Calculated properties

formula & space group & system & functional & remark & shortest distance from Cl to the nearest Cl [Å] & shortest distance from Cl to the nearest Ir [Å] & shortest distance from Cl to the nearest Al [Å] & shortest distance from Ir to the nearest Ir [Å] & shortest distance from Ir to the nearest Al [Å] & shortest distance from Al to the nearest Al [Å] \\
\hline
IrAl & Pm-3m & randomly placed Cl atoms on Ir sites, 11.8 per 100 lattice sites, or 24% of the Ir sites & DFT-PBEsol & the lattice partly rebuilt itself on relaxing; a cell changed shape, which a film might not allow; not fully relaxed & 2.65 & 2.25 & 2.17 & 2.65 & 2.34 & 2.54 \\